First-principles data

* O-vacancy defect near the interface of an amorphous HfO₂ film on amorphous SiO₂, z = 0.3 Å into a-HfO₂ (z = 0 at interface 1), bonding neighbors: 1 Hf, 1 Si: DFT (r2SCAN) (remark: one site in one model; shallow levels aren't counted; a lower structure may be missing) lowest-formation-energy charge state with the Fermi level at the valence band edge of amorphous HfO₂ 2 e, stable charge q with the Fermi energy at the amorphous HfO₂ conduction-band edge 0.00 e
* extra H atom at an interstitial site near the amorphous HfO₂/amorphous Al₂O₃ interface, 4.5 Å deep in the amorphous HfO₂ measured from interface #2, number of bonds: 1 to O for charge +1 e, 2 to Hf for charge -1 e: DFT (r2SCAN) (remark: one site in one model; shallow levels aren't counted) lowest-formation-energy charge state with the Fermi level at the valence band edge of amorphous HfO₂ 1 e, stable charge q with the Fermi energy at the amorphous HfO₂ conduction-band edge -1 e